Q: What does r2SCAN on HSE06 geometries give for the point defect S_Si in diamond cubic Si (charge +1, spin 1/2, about C3v symmetry, nucleus: Si with 4 Si at 2.35 to 2.37 Å, 2.35 Å from the atom with the most spin, mean of 9 alike)?
A: The integrated spin magnetization in the atom's Voronoi volume is 0.007 electrons.